Computed values

MgLaLuO4 [I4mm, tetragonal], under an applied pressure of 3 GPa by PBE => computed smallest direct gap 3.041 eV
Zn3P2O8 [C2/c, monoclinic], uniaxial [001] strain of +2.4% by PBE => computed band gap 3.40 eV
ordered CdS0.6Se0.4 [Cm, monoclinic], biaxial ε∥ = +3%, (001) plane by PBE => volume 28.0 Å³/atom
ordered Ge0.5Si0.5O2 [Imm2, orthorhombic], under an applied pressure of 5 GPa by r2SCAN => longest distance from Ge to its first shell of neighbours 1.739 Å, change in volume -12.76 %
VAg3 [Pm-3m, cubic], uniaxial [111] strain of -1% by LDA => magnetic moment 0.84 μB/atom
Ta2AlN3 [P-6] by PBEsol => density 11.11 g/cm³, mean distance to the nearest neighbour 2.061 Å, lattice constant a 5.128 Å, lattice constant c 2.828 Å, mean distance from the Al site to its 6 nearest neighbours 2.097 Å
SnSi5C6 [P3m1], -1% uniaxial strain along [0001] by PBE => volume 11.3 Å³/atom
Hf2SnSiO8 [I-4m2], -4.5% biaxial strain in the (110) plane by r2SCAN => volume 11.4 Å³/atom
Hf2ZrSiO8 [I-4m2, tetragonal] by PBEsol => hole mass (harmonic mean over directions) 2.743 m_e
Tb3Co4In7 [C2/m] by PBE => lattice constant a 15.84 Å, lattice constant b 4.544 Å, lattice constant c 10.42 Å, β of the conventional cell 129.4 °
BiSb3Se4Te2 [Pm, monoclinic], biaxial ε∥ = -3%, (001) plane by PBE+D3(BJ) => longest distance from Se to its first shell of neighbours 2.905 Å, strain normal to the (001) plane 3.371 %
Hf2CoPt3Si4 [C222, orthorhombic] by PBE => volume 15.4 Å³/atom
TlSbHf2O6 [Amm2, orthorhombic] by PBEsol => volume 14.0 Å³/atom
InB5N6 [P3m1] by r²SCAN+D3(BJ) => formation energy -0.64 eV/atom
ordered ZnSe0.75S0.25 [P-43m, cubic] by PET-OMat-S+D3(BJ) (machine-learned potential) => volume 21.8 Å³/atom
Ga2TeSe [P-6m2] by LDA => formation energy -0.40 eV/atom
Pt3PdGeSi3 [Pm, monoclinic], under an applied pressure of 16 GPa by MACE-MPA-0 (machine-learned potential) => volume 14.4 Å³/atom
orthorhombic ZnGeN2 [Pna21] by MACE-MPA-0 (machine-learned potential) => energy relative to the P21/c structure -63.31 meV/atom
ordered WS0.25Se1.5Te0.25 [Cm, monoclinic], biaxial ε∥ = -1.5%, (100) plane by optB88-vdW (remark: doubtful) => electron effective mass 0.48 m_e
ordered Sc0.4In0.4Al0.2N [I4mm, tetragonal], uniaxial [001] strain of +1.6% by PBE => computed band gap 0.19 eV
WSSe, sheet, +2.4% biaxial strain in its plane by PBEsol => mean distance to the nearest neighbour 2.459 Å, height between the outermost atoms 3.187 Å, shortest distance from Se to its first shell of neighbours 2.534 Å, longest distance from Se to its first shell of neighbours 2.534 Å
MnBr2 (manganese bromide) [C2/m, monoclinic], biaxial ε∥ = -0.8%, (001) plane by rVV10 => magnetic moment 0.00 μB/atom
NaInO2 (sodium indate) [R-3m, rhombohedral] by PBE (remark: doubtful) => lowest optical phonon at the zone centre (negative if imaginary) 138.5 cm⁻¹
zincblende Sn0.5Ge0.5 by PBE => density of states at the Fermi level 0.016 states/eV per atom